Calculated properties

| Compound | Symmetry | Case | Theory | Remark | Result |
|---|---|---|---|---|---|
| ZnInGaO4 | R3m | Nb on Zn's site, ordered model, charge +3, no free-carrier scattering, 1e20 defects/cm³ | r2SCAN + T-matrix and Boltzmann transport | this method missed its lab check on dopants that give free carriers; the real, disordered material conducts heat much less well | mean phonon-defect scattering rate τ⁻¹ at 0.5 THz from the mass perturbation VM alone 0.00093 ns⁻¹; mean phonon-defect scattering rate τ⁻¹ at 1 THz from the mass perturbation VM alone 0.017 ns⁻¹; mean phonon-defect scattering rate τ⁻¹ at 1.5 THz from the mass perturbation VM alone 0.11 ns⁻¹; mean phonon-defect scattering rate τ⁻¹ at 2 THz from the mass perturbation VM alone 0.54 ns⁻¹; mean phonon-defect scattering rate τ⁻¹ at 3 THz from the mass perturbation VM alone 8.2 ns⁻¹; mean phonon-defect scattering rate τ⁻¹ at 4 THz from the mass perturbation VM alone 17 ns⁻¹ |
| sapphire (aluminium oxide) | - | H substituting for O (H_{O}), defects of charge +1 at 1 × 10²⁰ cm⁻³, no scattering by free electrons or holes | PBEsol (partly with r2SCAN force constants) + T-matrix and Boltzmann transport | the same calculation in r2SCAN missed its lab check on dopants that give free carriers | mean phonon-defect scattering rate τ⁻¹ at 2 THz from the mass perturbation VM alone 0.023 ns⁻¹; mean phonon-defect scattering rate τ⁻¹ at 3 THz from the mass perturbation VM alone 0.11 ns⁻¹; mean phonon-defect scattering rate τ⁻¹ at 4 THz from the mass perturbation VM alone 0.32 ns⁻¹; mean phonon-defect scattering rate τ⁻¹ at 6 THz from the mass perturbation VM alone 1.4 ns⁻¹; mean phonon-defect scattering rate τ⁻¹ at 8 THz from the mass perturbation VM alone 2.6 ns⁻¹; mean phonon-defect scattering rate τ⁻¹ at 12 THz from the mass perturbation VM alone 14 ns⁻¹ |
| 4H-SiC | P63mc | Sn on C's site, 4H polytype, hexagonal (h) C site, charge +1, 1 unpaired electron, no free-carrier scattering, 1e20 defects/cm³ | PBEsol (partly with r2SCAN force constants) + T-matrix and Boltzmann transport | the same calculation in r2SCAN missed its lab check on dopants that give free carriers; leaves out scattering by the defect's spin or reorientation; rough, as its electronic state depends on the k-points; sensitive to a small gap between the defect's levels | mean phonon-defect scattering rate τ⁻¹ at 2 THz from the mass perturbation VM alone 1.6 ns⁻¹; mean phonon-defect scattering rate τ⁻¹ at 3 THz from the mass perturbation VM alone 13 ns⁻¹; mean phonon-defect scattering rate τ⁻¹ at 4 THz from the mass perturbation VM alone 110 ns⁻¹; mean phonon-defect scattering rate τ⁻¹ at 6 THz from the mass perturbation VM alone 220 ns⁻¹; mean phonon-defect scattering rate τ⁻¹ at 8 THz from the mass perturbation VM alone 70 ns⁻¹; mean phonon-defect scattering rate τ⁻¹ at 12 THz from the mass perturbation VM alone 83 ns⁻¹ |
| C | Fd-3m | Mn on C's site, charge +1, 2 unpaired electrons, no free-carrier scattering, 1e20 defects/cm³ | r2SCAN + T-matrix and Boltzmann transport | this method missed its lab check on dopants that give free carriers; leaves out scattering by the defect's spin or reorientation | mean phonon-defect scattering rate τ⁻¹ at 4 THz from the mass perturbation VM alone 0.68 ns⁻¹; mean phonon-defect scattering rate τ⁻¹ at 6 THz from the mass perturbation VM alone 5.0 ns⁻¹; mean phonon-defect scattering rate τ⁻¹ at 8 THz from the mass perturbation VM alone 31 ns⁻¹; mean phonon-defect scattering rate τ⁻¹ at 12 THz from the mass perturbation VM alone 370 ns⁻¹; mean phonon-defect scattering rate τ⁻¹ at 16 THz from the mass perturbation VM alone 92 ns⁻¹; mean phonon-defect scattering rate τ⁻¹ at 24 THz from the mass perturbation VM alone 74 ns⁻¹ |
| zinc-blende gallium(III) arsenide | No. 216 | Mo substituting for Ga (Mo_{Ga}), defects of charge -1 at 1 × 10²⁰ cm⁻³, no scattering by free electrons or holes | HSE06 (partly with r2SCAN force constants) + T-matrix and Boltzmann transport | the same calculation in r2SCAN missed its lab check on dopants that give free carriers; the change in the bonds probably reaches beyond the atoms calculated; from a small supercell, whose images affect the defect strongly | mean phonon-defect scattering rate τ⁻¹ at 0.5 THz from the mass perturbation VM alone 0.0015 ns⁻¹; mean phonon-defect scattering rate τ⁻¹ at 1 THz from the mass perturbation VM alone 0.032 ns⁻¹; mean phonon-defect scattering rate τ⁻¹ at 1.5 THz from the mass perturbation VM alone 0.28 ns⁻¹; mean phonon-defect scattering rate τ⁻¹ at 2 THz from the mass perturbation VM alone 2.8 ns⁻¹; mean phonon-defect scattering rate τ⁻¹ at 3 THz from the mass perturbation VM alone 4.3 ns⁻¹; mean phonon-defect scattering rate τ⁻¹ at 4 THz from the mass perturbation VM alone 0.73 ns⁻¹ |
| β-trisilicon tetranitride | - | In substituting for Si (In_{Si}), defects of charge -1 at 1 × 10²⁰ cm⁻³, no scattering by free electrons or holes | r2SCAN + T-matrix and Boltzmann transport | this method missed its lab check on dopants that give free carriers; this method makes the pure crystal's conductivity far too high | mean phonon-defect scattering rate τ⁻¹ at 2 THz from the mass perturbation VM alone 1.6 ns⁻¹; mean phonon-defect scattering rate τ⁻¹ at 3 THz from the mass perturbation VM alone 15 ns⁻¹; mean phonon-defect scattering rate τ⁻¹ at 4 THz from the mass perturbation VM alone 59 ns⁻¹; mean phonon-defect scattering rate τ⁻¹ at 6 THz from the mass perturbation VM alone 190 ns⁻¹; mean phonon-defect scattering rate τ⁻¹ at 8 THz from the mass perturbation VM alone 91 ns⁻¹; mean phonon-defect scattering rate τ⁻¹ at 12 THz from the mass perturbation VM alone 65 ns⁻¹ |
| beta-gallia | No. 12 | La substituting for Ga (La_{Ga}), octahedral Ga position, charge q = 0, defect density 1e20 cm⁻³ | PBEsol (partly with r2SCAN force constants) + T-matrix and Boltzmann transport | the same calculation in r2SCAN missed its lab check; the longest shear waves are probably too slow | mean phonon-defect scattering rate τ⁻¹ at 1 THz from the mass perturbation VM alone 0.10 ns⁻¹ |
| wurtzite zinc(II) oxide | - | As substituting for Zn (As_{Zn}), defects of charge +3 at 1 × 10²⁰ cm⁻³, no scattering by free electrons or holes | r2SCAN + T-matrix and Boltzmann transport | this method missed its lab check on dopants that give free carriers; the longest shear waves are probably too slow | mean phonon-defect scattering rate τ⁻¹ at 0.5 THz from the mass perturbation VM alone 0.00027 ns⁻¹; mean phonon-defect scattering rate τ⁻¹ at 1 THz from the mass perturbation VM alone 0.0041 ns⁻¹ |